Q: What does rev-vdW-DF2 give for an antiparallel heterostructure with CdI2-type ZnBr2 as the upper layer and PtSe2 as the lower layer, AbC BaC stacked (stacking order: bottom → top, anions: uppercase, in-plane lattices: strained to match) (remark: not checked against measurements)?
A: The electrostatic potential step (vacuum above minus below) is 147.4 mV, the interlayer shear mode of rigid layers is 13.3 cm-1 and the interlayer breathing mode of rigid layers is 26.4 cm-1.

Task: estimate the optB86b-vdW result for a parallel bilayer of H-WTe2 on SnS2 in AbC CaC stacking (sites lettered from the bottom, anions in capitals, strained to a common lattice) (remark: not checked against measurements; rough, as the gap is nearly or fully closed).
Answer: electrostatic potential step (vacuum above minus below) 385.9 mV

Q: What does optB86b-vdW give for a ZrSSe (S-Zr-Se from the bottom) on SnSe2 bilayer in AbC CbA stacking (stacking order: bottom → top, anions: uppercase, in-plane lattices: strained to match) (remark: not checked against measurements)?
A: The electrostatic potential step (vacuum above minus below) is -128.2 mV.

Q: What does rev-vdW-DF2 give for a bilayer of boron phosphide on WSSe (Se-W-S from the bottom) in AbA Ab stacking (stacking order: bottom → top, anions: uppercase, in-plane lattices: strained to match) (remark: not checked against measurements)?
A: The electrostatic potential step (vacuum above minus below) is -642.9 mV.

Task: estimate the rev-vdW-DF2 result for the AbC CaB stacking of parallel MgBr2 on ZrSe2 (stacking order: bottom → top, anions: uppercase, in-plane lattices: strained to match) (remark: not checked against measurements).
Answer: electrostatic potential step (vacuum above minus below) 135.3 mV

Q: What does HSE06-D3(BJ) on r2SCAN+rVV10 geometries give for a bilayer of WSiGeN4 (N-Ge-N-W-N-Si-N from the bottom) on MoSi2N4 midway between AbBcBbA BaAcAaB and AbBcBbA CbBaBbC stacking (stacking order: bottom → top, anions: uppercase, in-plane lattices: strained to match) (remark: not checked against measurements)?
A: The electrostatic potential step (vacuum above minus below) is 575.7 mV.

Task: estimate the rev-vdW-DF2 result for the AbC AbC-stacked PtSSe/PtS2 heterobilayer with PtSSe on top, ordered Se-Pt-S from the bottom (stacking order: bottom → top, anions: uppercase, in-plane lattices: strained to match) (remark: not checked against measurements).
Answer: electrostatic potential step (vacuum above minus below) -460.3 mV, interlayer shear mode of rigid layers 25.4 cm-1 and interlayer breathing mode of rigid layers 24.9 cm-1

Q: What does HSE06-D3(BJ) on r2SCAN+rVV10 geometries give for a bilayer of GaSe-type GaInTe2 (Te-Ga-In-Te from the bottom) midway between AbbA BaaB and AbbA CbbC stacking (site order: bottom to top, uppercase = anion) (remark: not checked against measurements)?
A: The electrostatic potential step (vacuum above minus below) is -223.3 mV.